DFT results

MACE-MPA-0 (machine-learned potential) run on tetragonal HfGeN₂ in P4/mmm finished: polycrystalline shear modulus in the Voigt-Reuss-Hill approximation = 51.60 GPa, modulus of elasticity (Hill average) = 140.1 GPa, single-crystal elastic constant C11 = 326.9 GPa, single-crystal elastic constant C12 = 91.54 GPa, single-crystal elastic constant C13 = 96.43 GPa, single-crystal elastic constant C33 = 255.8 GPa
PET-OMat-S (machine-learned potential) run on hexagonal SrAu₅ in P6/mmm, -1.5% [0001] uniaxial strain finished: lowest optical-branch frequency at the BZ center (negative for an imaginary mode) = 35.55 cm-1